First-principles data

SiH2(NHtBu)2 adsorbed on bare Ti(0001), coverage 0.64 per nm², intact by vdW-DF2 (remark: at best metastable, as a reacted form is lower in r2SCAN+rVV10) => d_min(Si_ads-Ti_surf) 2.58 angstrom